DFT results

According to HSE06, orthorhombic lead titanium tantalum oxide Pb4Ti2Ta2O13 in C2221, No. 20 has a magnetic moment per atom of 0.00 μB/atom.

At the r2SCAN level, MnIn2Ga8HfF36 in C2 (remark: the magnetic order is undecided) shows a magnetic moment per atom of 0.10 μB/atom.

At the r2SCAN level, cubic intermetallic MgNi in Fd-3m, No. 227 (remark: the magnetic order is undecided) shows a magnetic moment per atom of 0.00 μB/atom.

At the r2SCAN+rVV10 level, MgBeF4 in Cmcm shows a magnetic moment per atom of 0.00 μB/atom.

At the r2SCAN+rVV10 level, tetragonal cesium silver vanadium oxide CsAg2VO4 in I-42d, No. 122 shows a magnetic moment per atom of 0.00 μB/atom.

According to r2SCAN, orthorhombic intermetallic Ca2Cu2Al in Immm, No. 71 has a magnetic moment per atom of 0.00 μB/atom.

At the HSEsol level, tetragonal Mg11Hg4SiTe16 in I-42m, No. 121 shows a magnetic moment per atom of 0.00 μB/atom.

At the r2SCAN level, orthorhombic Zn2AlSbSe2 in Imm2, No. 44 shows a magnetic moment per atom of 0.00 μB/atom.

At the r2SCAN level, orthorhombic gallium hafnium tantalum nitride GaHfTaN4 in Imma, No. 74 shows a magnetic moment per atom of 0.00 μB/atom.

According to r2SCAN+rVV10, CoSbS in Pca21 has a magnetic moment per atom of 0.00 μB/atom.

According to r2SCAN, orthorhombic Ta4B4Sb in Immm, No. 71 has a magnetic moment per atom of 0.00 μB/atom.

At the PBEsol level, tetragonal intermetallic CaCu3Ga in I4mm, No. 107 shows a magnetic moment per atom of 0.00 μB/atom.

At the r2SCAN level, cubic double perovskite Ba2YBiO6 shows a magnetic moment per atom of 0.00 μB/atom.

At the HSEsol level, triclinic GdAg15Al7[BO3(OH)](BO4)7 in P1, No. 1 (remark: the magnetic order is undecided) shows a magnetic moment per atom of 0.11 μB/atom.

According to r2SCAN+rVV10, NaSc6RuI12 in P1 has a magnetic moment per atom of 0.15 μB/atom.

At the r2SCAN level, trigonal K4TlVMo2O12 in P-3, No. 147 shows a magnetic moment per atom of 0.00 μB/atom.

According to r2SCAN, monoclinic lanthanum aluminum bromide LaAlBr6 in C2/c, No. 15 has a magnetic moment per atom of 0.00 μB/atom.

At the r2SCAN level, monoclinic Ba16GdSc14AlO40 in Pm, No. 6 (remark: the magnetic order is undecided) shows a magnetic moment per atom of 0.10 μB/atom.

At the r2SCAN+rVV10 level, orthorhombic lanthanum bismuth tantalum oxide La2BiTaO7 in Cmcm, No. 63 shows a magnetic moment per atom of 0.00 μB/atom.

According to r2SCAN+U+rVV10, monoclinic vanadium tungsten oxide VWO5 in C2/m, No. 12 (remark: the magnetic order is undecided) has a magnetic moment per atom of 0.14 μB/atom.

At the r2SCAN level, tetragonal vanadium ruthenium osmium telluride V2Ru2OsTe in I-4m2, No. 119 shows a magnetic moment per atom of 0.00 μB/atom.

At the r2SCAN level, orthorhombic intermetallic BaLaY2Pt4 in Pmmn, No. 59 shows a magnetic moment per atom of 0.00 μB/atom.

According to r2SCAN, trigonal iron aluminum nitride Fe3Al2N3 in P-3m1, No. 164 has a magnetic moment per atom of 0.00 μB/atom.

At the r2SCANh level, tetragonal Cd2GeSiP4 in I-4, No. 82 shows a magnetic moment per atom of 0.00 μB/atom.

According to HSE06, WMoTeSe3 in Pmn21 has a magnetic moment per atom of 0.00 μB/atom.

At the r2SCAN level, trigonal magnesium platinum telluride Mg3Pt8Te11 in P-3, No. 147 shows a magnetic moment per atom of 0.00 μB/atom.

According to r2SCAN, cubic intermetallic Ca6Pd16Al7 in Fm-3m, No. 225 has a magnetic moment per atom of 0.00 μB/atom.

At the PBEsol level, K2Pt3Bi3 in P63/mcm (remark: the magnetic order is undecided) shows a magnetic moment per atom of 0.00 μB/atom.

At the r2SCAN+rVV10 level, hexagonal CoO2H in P63/mmc, No. 194 shows a magnetic moment per atom of 0.00 μB/atom.

According to r2SCAN+rVV10, CuPN2 in I-42d has a magnetic moment per atom of 0.00 μB/atom.

At the r2SCAN level, monoclinic nickel boride Ni21B20 in C2/m, No. 12 shows a magnetic moment per atom of 0.00 μB/atom.

At the r2SCAN level, cubic titanium tin fluoride TiSnF6 in P213, No. 198 shows a magnetic moment per atom of 0.00 μB/atom.